Calculated properties

At the PBE+D4 level, a neutral In antisite on the Cu site in 3R-copper indium oxide (biaxial ε_∥ = -2% on (0001), 28 atoms/cell) shows a calculated widest DOS gap near the Fermi level E_F of 0.258 eV and a calculated HOMO-LUMO energy gap ΔE_HL of 0.258 eV.

According to HSE06@PBE, a Sb atom occupying a P lattice site (next to 2 Al and 2 In) in AlGaInP3 in No. 44 (1/15 substitution) has a calculated widest DOS gap near the Fermi level E_F of 2.078 eV and a calculated HOMO-LUMO energy gap ΔE_HL of 2.078 eV.

At the DFT-LDA level, a Se atom occupying a Br lattice site in CdI2-type magnesium bromide (biaxial ε_∥ = -0.5% on (0001), doping level 1/18) shows a calculated widest DOS gap near the Fermi level E_F of 3.320 eV and a calculated HOMO-LUMO energy gap ΔE_HL of 0.205 eV. In experiments on undoped MgBr2 (P-3m1), the band gap is 8.2 eV.

At the r²SCAN+D4 level, a neutral Te-on-Se antisite (site 2 of 2) in CsRbTeSe4 in Cm (28-atom cell) shows a calculated widest DOS gap near the Fermi level E_F of 1.225 eV and a calculated HOMO-LUMO energy gap ΔE_HL of 1.225 eV.

According to DFT (PBE), Al8GeP7 in No. 8 (near pair) has a calculated widest DOS gap near the Fermi level E_F of 0.717 eV and a calculated HOMO-LUMO energy gap ΔE_HL of 0.717 eV.

According to DFT (r2SCAN), a two-dimensional (2D) nanosheet of ordered GeS0.5Se0.5 has a calculated widest DOS gap near the Fermi level E_F of 1.265 eV and a calculated HOMO-LUMO energy gap ΔE_HL of 1.265 eV.

At the vdW-DF-C09 level, Ge substituting for Al in AlBN2 in P3m1 (1 in 9) shows a calculated widest DOS gap near the Fermi level E_F of 3.258 eV and a calculated HOMO-LUMO energy gap ΔE_HL of 0.000 eV.

At the DFT (r2SCAN) level, ordered Cd0.25Mg0.5Zn0.25O in No. 38 shows a calculated widest DOS gap near the Fermi level E_F of 1.997 eV and a calculated HOMO-LUMO energy gap ΔE_HL of 1.997 eV.

At the DFT (PBEsol) level, an O atom occupying a N lattice site (site 8 of 8) in ordered Ge0.5Si2.5N4 in No. 6 (1/16 substitution) shows a calculated widest DOS gap near the Fermi level E_F of 3.184 eV and a calculated HOMO-LUMO energy gap ΔE_HL of 0.000 eV.

According to PW91, a neutral Ta antisite on the Nb site in NbTaO5 in No. 26 (28 atoms/cell) has a calculated widest DOS gap near the Fermi level E_F of 2.689 eV and a calculated HOMO-LUMO energy gap ΔE_HL of 2.689 eV.

At the PBEsol+D3(BJ) level, NaO3Cl in No. 2 shows a calculated widest DOS gap near the Fermi level E_F of 4.987 eV and a calculated HOMO-LUMO energy gap ΔE_HL of 4.987 eV.

At the DFT (PBEsol) level, a Ga atom occupying a Si lattice site in beta-silicon nitride in No. 176 (1/12 substitution) (remark: doubtful: the moment doesn't fit the electron count, so bands are partly filled on this k-mesh) shows a calculated widest DOS gap near the Fermi level E_F of 4.095 eV and a calculated HOMO-LUMO energy gap ΔE_HL of 0.000 eV. Experiment gives undoped Si3N4 (amorphous) a band gap of 5.0 eV (stoichiometric).